Simulation summary

A surface Hf atom (bonded to 6 O, and to Se of the adsorbate; 1.8 Å below the adsorbate-free surface's top heavy atom) beside intact adsorbed H2Se on hydroxylated monoclinic HfO$_{2}$ (-111) facet with 2.3 terminal OH and 2.3 μ-OH groups per nm² (surface concentration Γ = 0.76 nm⁻²) was studied in r²SCAN+rVV10 (remark: at best metastable, as a reacted form is lower), where its d$_{min}$(Hf–O) equals 2.03 Å, its length of the longest hafnium–oxygen bond equals 2.24 Å and its length of the Hf-Se bond to the adsorbed species equals 3.03 Å.